Computed values

formula & space group & method & result \\
\hline
BaAuN & C2/m & r2SCAN+rVV10 & E$_{form}$ -0.69 eV per atom \\
Ti3O4 & Fmm2 & HSE06 & calculated direct gap E$_{g}$^dir 0.86 eV \\
K$_{2}$CeSc$_{2}$Se$_{6}$ & C2/m & HSE06 & calculated direct gap E$_{g}$^dir 2.03 eV; calculated energy gap including spin-orbit interaction 1.75 eV; calculated lowest direct bandgap including spin-orbit interaction 1.83 eV \\
Mo$_{3}$Pt$_{2}$N & P4$_{1}$32 & r2SCAN & E$_{form}$ -0.41 eV per atom \\
La$_{4}$Ni$_{3}$C$_{5}$ & C2/m & r2SCAN & average Bader charge of La 1.47 e; average Bader charge of Ni -0.16 e; average Bader charge of C -1.08 e \\
Ni$_{2}$P$_{5}$O$_{16}$ & P2/c & r2SCAN+U & magnetization 0.040 T; spin polarization at the Fermi level 100 % \\
Ba$_{2}$PtAs$_{3}$ & Fmmm & r2SCAN+rVV10 & Fermi-level density of states 0.43 per eV per atom \\
La$_{8}$BiSb$_{5}$ & I$\bar{4}$ & r2SCAN+rVV10 & magnetization 0.041 T; spin polarization at the Fermi level -4 % \\
CeAuAl3 & I4mm & r2SCAN & Al 3p orbital occupancy per atom 2.2; occupied Al 3p band centre relative to E$_{F}$ -3.17 eV \\
AgPb(SeO$_{3}$)$_{2}$ & C2/c & r2SCAN & Ag-site μ$_{spin}$ magnitude (incl. SOC) 0.42 μ_B \\
SrPd2Ga3 & Cmcm & r2SCAN & interband ε$_{2}$ at 3 eV 10; interband ε$_{2}$ at 5 eV 5.5 \\
CoTh2Br2 & C2/m & r2SCAN+rVV10 & 3d-projected local density of states at the Fermi level per eV per cobalt atom 0.12; 6d-projected local density of states at the Fermi level per eV per thorium atom 0.73; 5f-projected local density of states at the Fermi level per eV per thorium atom 0.18; 4p-projected local density of states at the Fermi level per eV per bromine atom 0.050 \\